{"formula": "LaCoPtSi2", "sg": "P4/nmm", "xc": "vdW-DF2", "calculated energy band gap [eV]": 0.0}
{"formula": "Ag2CaBr4", "sg": "C2/m", "xc": "vdW-DF", "calculated energy band gap [eV]": 2.3}